Simulation summary

- α-cristobalite SiO2(101) with 4.9 single silanols per nm², Cl atom (in AlClH2N; bonded to Al) of the adsorbed product of the step O-AlCl2* + NH3 → O-AlCl(NH2)* + HCl (earlier: AlCl3 monomer binds at O-H and loses Cl as HCl), coverage 0.61 per nm²: PBEsol ΔSCF on r²SCAN+rVV10 geometries (remark: not checked against measurements; the product may have lower forms) Cl 2p3/2 binding energy shift relative to Cl bonded to Al in gas-phase AlCl3 -1.36 eV
- free-standing (101)-cut membrane of rutile-structured SnO2 (P42/mnm) comprising 6 cationic layers, with 3 HF taken up on each face per 27 Å² cell: r²SCAN+rVV10 (remark: not checked against measurements; some molecules are loosely bound and turn easily; sensitive to the arrangement of H) abs(E_vac(top face) − E_vac(bottom face)) 0.00 eV, ionisation energy change ΔIE from the bare film (bulk band-edge reference, two-face average) 1.06 eV